Calculated properties

Q: What does r2SCAN give for the P_Si-F_i complex in α-quartz silica in #154 (q = +1, point group C1)?
A: The average P–O bond length over 4 bonds to the defect P is 1.527 Å, the F–Si bond length at the defect is 1.661 Å and the total spin magnetic moment is 1 μB.